First-principles data

HSE06 gives magnesium sesquicarbide (Mg2C3) (space group Pnnm) a longest Mg–neighbour distance in the first coordination sphere of 2.463 Å. HSE06 predicts that the strontium tantalum oxide Sr2TaO4 (space group I4/mmm) (+3% uniaxial strain along [100]) has a calculated energy gap of 0.00 eV. BEEF-vdW predicts that the magnesium zirconium nitride MgZrN2 (space group I4_1/amd) has a harmonic average of the effective mass of holes over crystal directions of 0.443 mₑ, a GH of 131.1 GPa, a Young's modulus (Voigt–Reuss–Hill average) of 317.9 GPa, an elastic constant C11 of 373.9 GPa and an elastic constant C12 of 124.2 GPa. r²SCAN-L gives GaAl3AsSb3 (space group P3m1) (+1% biaxial strain in the (10-10) plane) a calculated energy gap of 0.00 eV. r²SCAN+rVV10 gives InSbSe4 (space group C2/m) (on the lattice of RhSbSe4) a calculated energy gap of 0.00 eV. PBEsol predicts that Tl2HfCl4Br2 (space group C2/m) has a cell volume per atom of 28.7 Å³/atom. GW (G₀W₀@r²SCAN) predicts that the barium strontium magnesium germanide Ba4Sr3MgGe4 (space group Pm) has a calculated Eg^dir of 0.470 eV. r²SCAN predicts that MnCo4Ni4 (space group I4/mmm) has an elastic constant C13 of 168.8 GPa, an elastic constant C33 of 277.7 GPa, an elastic constant C44 of 137.9 GPa, a largest local spin magnetic moment μ_spin of 3.559 μ_B, an isotropic Poisson ratio (VRH) of 0.302 and a vL (polycrystal) of 6.021 km/s. SevenNet-l3i5 (machine-learned potential) gives WFe2Pt intermetallic (space group I-4m2) an E_form of -0.13 eV atom⁻¹. HSE06 predicts that the lanthanum aluminum fluoride LaAlF6 (space group Fm-3m) (+2% uniaxial strain along [110], other dimensions held) has an average distance from each atom to its closest neighbor of 1.882 Å, a shortest F–neighbor distance in the first coordination shell of 1.810 Å and a longest F–neighbour distance in the first coordination sphere of 1.825 Å. PBEsol predicts that the zirconium niobium iron phosphide ZrNbFe2P2 (space group Pmn2_1) (+4.5% shear strain between [001] and [010]) has a strain-induced change in total energy of 12.51 meV atom⁻¹ and a shear component of the stress tensor of 6.802 GPa. PBEsol gives FeNi5 intermetallic (space group Pmmm) (+3.38% shear strain between [001] and [010]) an average distance from each atom to its closest neighbor of 2.427 Å, a shortest Fe–neighbor distance in the first coordination shell of 2.432 Å and a longest Fe–neighbour distance in the first coordination sphere of 2.491 Å.